Within HISS, SrCaMgAsSb (Cmc21) is found to have a computed band gap of 1.8 eV.
Within DFT (PBEsol), a Re_Cu center in BaCu2O2 (I4_1/amd) (1 of 12 replaced) (remark: doubtful: it relaxed to a cell whose proportions differ from the given one's by over 8%) is found to have a substitution energy of 3.0 eV.
A Ge_Al center (site 3 of 4) in InGaAl4Sb6 (P1) (1 of 8 replaced) was studied in hybrid DFT (HSE06), where its computed gap between filled and empty levels equals 0.000 eV.
A thin film exposing the (11-20) face of Au2InSn (≈8-Å-thick layer, indices in the ordered crystal's lattice basis) was studied in hybrid DFT (HSE06), where its density of states within about 0.2 eV of the Fermi level equals 0.311 states/eV per atom.
MnBeTe2 (Cm) was studied in DFT (r2SCAN) (remark: not the ground state), where its volume equals 27 Å³/atom.
A V_Pd× center (10-fold site) in LaYPd4Al2 (P-6m2) (pure-element reservoirs, 32-atom supercell) was studied in DFT (PBEsol), where its formation energy equals 1.8 eV.
A Zn_Li center in CsLiHgTe2 (I-4m2) (1 of 5 replaced) was studied in DFT (r2SCAN), where its lattice constant a equals 4.736 Å, its lattice constant c equals 15.65 Å, its mean distance from the doped site to its 4 nearest neighbours equals 2.735 Å and its change in volume per atom equals 2.215 %.
Within hybrid DFT (HSE06), VSnPt2Se8 (C2/m) is found to have a density of states within about 0.4 eV of the Fermi level of 0.285 states/eV per atom and a largest spin moment on one atom of 1.919 μB.